C14 Laves phase Tc2Sc(0001) surface (P63/mmc)
functional: RPBE
adsorption energy of N by RPBE: -0.92 eV
adsorption energy of O by RPBE: -1.69 eV
adsorption energy of N less that of O by RPBE: 0.77 eV

LaCuZn (Pnma), (101) surface
functional: RPBE
adsorption energy of N by RPBE: -1.14 eV